NiCr3Si4 (R3, No. 146) by r2SCAN -> formation energy -0.2 eV/atom
PtZn3O5 (C2/m, No. 12) by r2SCAN -> formation energy -1.2 eV/atom
ZrTaB2 (Pmc21), no spin by r2SCAN -> formation energy -0.8 eV/atom
VRuO5 (P4/nmm, No. 129) by r2SCAN+rVV10 -> formation energy -1.5 eV/atom
Mn2TcC (Pnma, No. 62) by r2SCAN -> formation energy 0.0 eV/atom
ZrWO5 (Pbcm) by r2SCAN+rVV10 -> formation energy -2.9 eV/atom
MoNa4Se5 (P-1, No. 2) by r2SCAN -> formation energy -0.9 eV/atom
D024 HfPt3 (P63/mmc) by r2SCAN -> formation energy -1.1 eV/atom [experimental value: formation enthalpy = -513 kJ/mol (298 K)]
WPtCl6 (P-1, No. 2) by r2SCAN+rVV10 -> formation energy -0.9 eV/atom
AlC2N (R-3m, No. 166) by r2SCAN -> formation energy 0.4 eV/atom
GeSe2S (Cc, No. 9) by r2SCAN -> formation energy -0.2 eV/atom
SbAs3 (C2/m) by r2SCAN+rVV10 -> formation energy 0.0 eV/atom
NiScAs (Pnma, No. 62) by r2SCAN+rVV10 -> formation energy -1.1 eV/atom
CuPCl (C2/m, No. 12) by r2SCAN+rVV10 -> formation energy -0.4 eV/atom
Au3Os5Ta24 (C222, No. 21) by r2SCAN -> formation energy -0.3 eV/atom
Hf2TiN4 (Pbam) by r2SCAN -> formation energy -1.8 eV/atom
Li15Mn4O13P7 (P-42m, No. 111) by HSE06 -> formation energy -1.9 eV/atom
Co2LaAs3 (Pbcm, No. 57) by r2SCAN+rVV10 -> formation energy -0.7 eV/atom
monazite-type calcium selenate by r2SCAN -> formation energy -1.8 eV/atom [experimental value: CaSeO4 (phase not stated): formation enthalpy = -265.25 kcal/mol, or -1.9171 eV/atom (298 K)]
InPdCoZr (F-43m, No. 216) by r2SCAN -> formation energy -0.5 eV/atom
InNiC (Pm, No. 6) by r2SCAN -> formation energy -0.1 eV/atom
Sc18Fe2CoCu15O39 (P-62m, No. 189) by r2SCAN+U -> formation energy -2.7 eV/atom
Sr2SnWO6 (P21/c) by r2SCAN -> formation energy -2.6 eV/atom
ZnRh2SnO6 (C2/m) by r2SCAN+rVV10 -> formation energy -1.3 eV/atom